Rh2(SO4)3 (R-3): calculated and measured properties

Density: calculated: HSE06 3.87 g/cm³; r²SCAN+rVV10 3.95 g/cm³; r2SCAN 3.88 g/cm³ | lab: 3.94 g/cm³